Within HSE06 on r2SCAN+rVV10 geometries, RP-phase Ca<sub>4</sub>Ti<sub>3</sub>O<sub>10</sub> (relaxed to zero stress) (remark: not checked against measurements; the Ruddlesden-Popper cell can't hold tilts that may lower it) is found to have an energy relative to 3 perovskite CaTiO3 + 1 rock-salt CaO of 68.4 meV per formula unit.